According to vdW-DF-cx, Ag5Sn (space group R32) (under biaxial strain of +3.6% in the (10-10) plane, other dimensions fixed) has a density of states within about 0.2 eV of the Fermi level of 0.280 states/eV per atom, an energy relative to the unstrained cell of 28.45 meV/atom and a mean in-plane stress, positive in tension of 6.268 GPa.

At the PET-OMAD-S (machine-learned potential) level, In2BBi3 (space group Cm) shows a lowest optical phonon at the zone centre (negative if imaginary) of 27.89 cm⁻¹.

At the PET-OMat-S (machine-learned potential) level, Ca3La3AlGa2Si3 (space group C2) shows a volume of 26.4 Å³ per atom.

At the DFT (r2SCAN) level, CuAlSeS (space group Pm) (remark: doubtful) shows a hole mass (harmonic mean over directions) of 1.043 m_e.

According to DFT (PBEsol), Rb2CrH5 (space group P4/mmm) (remark: not the ground state) has a bulk modulus of 21 GPa.

At the hybrid DFT (HSE06) level, Ta2O5 (space group Cmmm) (+3.6% biaxial strain in the (100) plane) shows a computed band gap of 3.54 eV. Measurements on unstrained Ta2O5 (phase not stated) find a band gap of 4.0 eV.

According to DFT (r2SCAN), Ag2HgBr2I2 (space group P1) (+1.5% (010) biaxial strain) has a volume of 35.4 Å³ per atom.

According to DFT (r2SCAN), RbNaGe2H6 (space group Pm) has a mean distance from the Rb site to its 9 nearest neighbours of 2.994 Å.